DFT results

Compound; Space group; Case; Method; Result; lab value
W2C; P-31m; S substituting for C (site 1 of 2), 1 in 9; AM05; electronic density of states near the Fermi level (within about 0.4 eV) 0.468 states/eV per atom; -
rhombohedral HgIn; R-3m; (11-20) facet, d_slab = 7.4 Å; PBE+D3; electronic density of states near the Fermi level (within about 0.2 eV) 0.473 states/eV per atom; -
monoclinic ordered Bi2S1.5Te1.5; C2/m; two-dimensional structure, 1-layer-thick film; r2SCAN+D4; IP 5.94 eV; -
rutile titanium dioxide; P4_2/mnm; point defect H_i×, supercell of 24 atoms; GFN1-xTB (tight binding); "computed largest gap near EF 1.793 eV; computed energy gap between occupied and unoccupied states 0.000 eV"; undoped TiO2 (rutile, P42/mnm): band gap 3.05 eV (crystalline)